Simulation summary

| crystal | space group | system | theory | remark | result |
|---|---|---|---|---|---|
| ilmenite NiTiO3 | R-3 | (11-20) surface, 5.0 Å film | DFT-HSE06 | not the ground state | VBM depth below vacuum 7.5 eV |
| In2BaTe4 | P4/nbm | (1 0 0) facet, slab thickness = 12.7 Å | HSE12 | - | electron affinity 3.9 eV |
| Pb4CaTe5 | I4/m | - | GFN1-xTB (tight binding) | - | mean atomic volume 29 Å³/atom |
| CoNbTiSi2 | C2/m | - | BEEF-vdW | - | mean atomic volume 14 Å³/atom |